DFT results

According to r2SCAN, tetragonal Mg7Ge2Bi2 (space group P-4m2) has a phonon thermal conductivity κph in the direction where it is highest, from the Boltzmann equation with r2SCAN at 300 K of 2.94 W/m-K.
At the r2SCAN+rVV10 level, tetragonal Ba2ErTaO6 (space group I4/m) (remark: 4f moments left out) shows a magnetic moment of 0.00 μB/atom.
According to r2SCAN, the (130) face of orthorhombic TaV2P (space group Cmcm) has a work function of 4.44 eV.
At the r2SCAN level, monoclinic Y3HfInAlSi4 (space group Pm) shows a lowest Γ-point optical vibrational wavenumber of 70 1/cm and an ω_max(Γ) without LO-TO splitting of 402 1/cm.
According to r2SCAN, orthorhombic YSb3Te7Se2 (space group C222_1) has a calculated EP at the smallest direct gap of 0.12 eV.
At the r2SCAN level, orthorhombic BaGaON (space group Pbca) shows a ΔHf of -1.50 eV atom⁻¹.
According to r2SCAN+rVV10, cubic RaGe2Te3Se2 (space group Fd-3m) (temperature: 300) has a phonon thermal conductivity κph in the direction where it is highest, from the Boltzmann equation with r2SCAN at 300 K of 0.34 W/m-K, an isotope-pure κph at T = 300 K, averaged over directions (BTE, r2SCAN) of 0.35 W/m-K, a Γ_4ph/Γ_total of heat-carrying phonons at 300 K (r2SCAN, BTE) of 27.1 %, a phonon mean-free-path at a normalised accumulated thermal conductivity of 0.5 at 300 K (Peierls–Boltzmann equation, r²SCAN) of 14.8 nm, a κph,a (300 K, r2SCAN BTE) of 0.34 W/m-K and a lattice contribution to the thermal conductivity along b at 300 K (Boltzmann transport, r2SCAN meta-GGA) of 0.34 W/m-K.
At the r2SCAN level, the (01-11) face of trigonal Pt2Ga2Al (space group P-3m1) shows a work function of 4.53 eV.
At the r2SCAN+rVV10 level, the (001) face of tetragonal LaAcO2Te (space group I4mm) (remark: may be polar) shows a specific surface energy of 1.68 J m⁻².
According to perturbation theory (r2SCAN), tetragonal AgZn2GaTe4 (space group I-42m) (temperature: 600, bands: hse06, carriers: holes, doping: 19) has a clamped-ion permittivity ε∞ used for AMSET transport calculations of 8.8.
According to strained cells' stresses (r2SCAN+rVV10), monoclinic palladium disulfide (space group C2/c) (temperature: 600, bands: hse06, carriers: electrons, doping: 19) has a P-wave modulus (AMSET input) of 120 GPa.
According to r2SCAN+rVV10, orthorhombic Na2SnSCl2 (space group Imm2) has a rigidity modulus of 18 GPa and a modulus of elasticity of 44 GPa.